DFT results

Q: What does mBEEF give for Zn2AlInN2O2 (space group Pc) (remark: doubtful: it includes the strain energy of another functional's geometry)?
A: The alloy formation enthalpy from the Pca21 parent compounds ZnAlNO and ZnInNO is 33.91 meV per atom.